Calculations on Si₃C₄ in C2/m with GFN1-xTB (tight binding) yield a cell volume per atom of 11 Å3/atom.
With WC, we obtain for AlLi₂ in Cmcm a cell volume per atom of 17 Å3/atom.
Calculations on NaLiZnS2 in P3m1 (+1.5% biaxial strain in the (0001) plane) with r2SCAN yield a cell volume per atom of 19 Å3/atom.
Calculations on Co₃LiC in Pm3̄m with PBEsol+SOC yield a density of states within about 0.2 eV of the Fermi energy of 1.002 states/eV per atom, a largest local spin magnetic moment μ_spin of 0.716 μB and a magnitude of the largest atomic orbital magnetic moment of 0.096 μB.
Calculations on Nb₂Ru₂C₃ in C2/m with OFR2 yield a density of states within about 0.2 eV of the Fermi energy of 0.374 states/eV per atom.
With r2SCAN+SOC, we obtain for RuCaBaBO₆ in F4̄3m (remark: not the ground state) a magnetic moment per atom of 0.3 μB/atom.
With LDA, we obtain for cubic antiperovskite Sr₃SiO in Pm3̄m a formation energy per atom of -1.5 eV/atom.
With HSE06, we obtain for SnBa₄Br₁₀ in I4/m a computed direct band gap of 4.511 eV and a directional harmonic mean hole mass ⟨1/mh*⟩⁻¹ of 1.776 m₀.
Calculations on GaTlCr₄ in P4/nmm with PBEsol+DMFT yield a computed bandgap energy of 0.0 eV.
With BEEF-vdW, we obtain for Ag₅PO₄Te in P4/nmm a cell volume per atom of 17 Å3/atom.
Calculations on AlGaBP₃ in Cm with PET-OMAD-S (machine-learned potential) yield a lowest optical-branch frequency at the BZ center (negative for an imaginary mode) of 117.5 cm⁻¹.
Calculations on wurtzite-derived Mg₂PN₃ (under biaxial strain of -1.2% in the (100) plane) with SCAN yield a computed direct band gap of 5.045 eV.